Computed values

Formula & Space group & Case & Method & Result \\
\hline
Mo2PAs3 & Cm & Si substituting for As (site 1 of 3), 11.1% Si & DFT (PBEsol) & average DOS within approximately ±0.4 eV of the Fermi level 0.327 states/eV per atom \\
WMoSi$_4$(1 0 0) slab & #65 & film thickness 4.5 Å & DFT (PBE) & work function 4.3 eV \\